Computed values

r²SCAN+rVV10 run on ClF3 on θ-TaN(0001) capped by one full layer of NH standing in for the next N layer, coverage 1.12 per nm², reacted: split into F2Cl (unbound) and HF (with H from the surface, unbound), 1 Cl-F bond opened (remark: an idealized termination) finished: nonlocal dispersion contribution to the adsorption energy = -0.19 eV